| crystal | space group | case | functional | remark | result |
|---|---|---|---|---|---|
| Au | Fm-3m | interstitial O, under 1 bar each of H2O and H2, if no compound forms | r2SCAN+rVV10 on rescaled r2SCAN geometries | the same calculation in r2SCAN missed its lab check on heats of solution | common logarithm of the equilibrium O-to-host atom ratio in solid solution at 100 °C -48.3; common logarithm of the equilibrium O-to-host atom ratio in solid solution at 400 °C -27.5; common logarithm of the equilibrium O-to-host atom ratio in solid solution at 800 °C -17.7 |
| amorphous In-Ga-Zn oxide (In:Ga:Zn = 5:1:3) | - | In atom (with a share of the trapped electrons; neighbours O at 2.12, 2.14, 2.25 and 2.32 Å; nearest metal Zn at 2.62 Å; 3.66 Å from the defect) at interstitial H (charge -1; as a hydroxyl; nearest metals Zn at 2.4 Å, In at 2.6 Å, Zn at 2.6 Å, In at 2.7 Å and Zn at 2.9 Å) | r2SCAN | a learned potential made the glass; it may ionize in a larger cell; metals trap two of the electrons, and in HSE06 such forms are almost never as stable as charge +1; includes a lasting rearrangement of the glass | change in s-orbital occupation in the atomic sphere relative to the same atom in the defect-free structure 0.13 |
| Ge5 Ir3 Y2 | Ibam | structure optimized with r2SCAN, axes chosen so that b > a > c | PBEsol | - | ballistic conductance per unit area across the (001) plane 0.255 ×10¹⁵ S/m²; ballistic conductance per unit area across the (100) plane 0.232 ×10¹⁵ S/m²; ballistic conductance per unit area across the (010) plane 0.253 ×10¹⁵ S/m²; ballistic conductance per unit area across the (110) plane 0.256 ×10¹⁵ S/m²; ballistic conductance per unit area across the (101) plane 0.251 ×10¹⁵ S/m²; ballistic conductance per unit area across the (011) plane 0.258 ×10¹⁵ S/m² |
| SiO$_{2}$(101) (α-cristobalite, single SiOH: 4.9 nm⁻²) | - | Br atom (bonded to Hf; accepting an H bond from O; one of 4 alike) of intact adsorbed HfBr4, adsorbed at a surface density of 0.61 × 10¹⁴ per cm² | r2SCAN ΔSCF on r2SCAN+rVV10 geometries | its lab check passed, but had no case like this | Br 3d5/2 core-level binding energy (CLBE, from the surface's pre-adsorption vacuum level, aligned to one measured peak) 74.51 eV |
| amorphous Ga-Zn oxide (Ga:Zn = 5:1) | - | Ga atom (bonded to 4 O; 3.49 Å from the defect) at an O vacancy (charge +2; the missing O was bonded to 1 Ga and 2 Zn; nearest metals Ga at 2.3 Å, Zn at 2.9 Å, Ga at 2.9 Å, Zn at 2.9 Å and Ga at 3.3 Å) | r2SCAN | such values missed their lab check; a learned potential made the glass | C_Q(⁷¹Ga) 13.1 MHz; quadrupolar asymmetry parameter η$_{Q}$ 0.64 |
| reaction Mo(CH2CHCH2)Cp(CO)2(g) + 1/8 (CH3)3CNH2(g) → Mo(s) + 11/4 CH3CCH(g) + 1/8 CH3CN(g) + 2 CO(g) | - | - | ωB97M(2) with measured sublimation enthalpies | the same calculation in ωB97M-V missed its lab check | reaction enthalpy ΔH at T = 298 K 5.11 eV |
| AlN(10-10), with one OH on each top Al and one H on each top N, after adsorbing 2.2 HCl per nm² | - | 0.93 nm² cell | r2SCAN+rVV10 | a rebuilt layer, which a real surface needn't reach; the starting surface has a lower form | q_N from Bader analysis before modification, averaged over surface N that will bond to 1 added H -2.29 e; ⟨q$_{Bader}$⟩ after modification, surface N coordinated by 1 added H -1.94 e; mean d(N–Al) of intact back bonds, pre-modification, surface N receiving 1 added H 1.882 Å; mean N–Al back-bond length after modification, intact back bonds of surface N bonded to 1 added H 1.890 Å |
| dissociation of SbHBr$_{2}$⁻ into SbHBr and Br⁻ in the gas phase | - | - | ωB97M-V//ωB97X-D3(BJ) | not checked against measurements | dissociation energy at 0 K 1.38 eV |
| interstitial H in amorphous In-Ga oxide (In:Ga = 1:2) | - | mean over sites, Fermi level at the conduction band minimum, against ½H2 | HSE06 (relaxed in HSE06) | a learned potential made the glass; not checked against measurements; some of its traps are shallow in r2SCAN, and may ionise in a larger cell | energy of formation for charge state -1 0.59 eV |
| gas-phase ion-pair formation e⁻ + Rh(NMe2)3 → Rh(NMe2)2⁺ + NMe2⁻ + e⁻ | - | - | B2GP-PLYP-D3(BJ)//ωB97X-D3(BJ) | not checked against measurements; the double hybrid and the other functionals disagree; a ground state's spin is unsure | reaction threshold energy from thermochemistry at 0 K 9.41 eV |
| otherwise hydrogen-terminated Si(110) surface | - | reaction GeH3Cl(g) → GeH3* + Cl* (dissociative adsorption) at two bonded surface atoms (bare Si and bare Si), surface cell area 1.25 nm² | HSE06-D3(BJ)//r2SCAN+rVV10 | r2SCAN+rVV10 missed its lab check on barriers | activation barrier from the adsorbed state 0.07 eV; E$_{TS}$ relative to separated reactants -0.57 eV; reverse barrier 2.35 eV; energetic span of the reaction path (largest rise from any state to a later one) 0.07 eV |
| glassy Si$_{3}$N$_{4}$ | - | one Ne atom, at the transition state in the bottleneck of one simulation cell, within a ring of 5 Si and 5 N, centered 1.18 Å from the nearest atom of the unperturbed glass, shortest contact Ne···N 2.20 Å | r2SCAN+rVV10 | a learned potential made the glass; bonds of the glass change | highest harmonic vibrational wavenumber of the guest in the rigid glass 470 1/cm; 2nd highest guest harmonic frequency in the frozen-host approximation 360 1/cm |